DFT results

1. RhCl3* on Rh(211): rev-vdW-DF2 (remark: some starts fell apart, so it may be short-lived) shortest bond from adsorbate Rh to surface Rh 2.60 Å, shortest bond from adsorbate Cl to surface Rh 2.40 Å, longest Rh-Cl bond length within the adsorbate 2.50 Å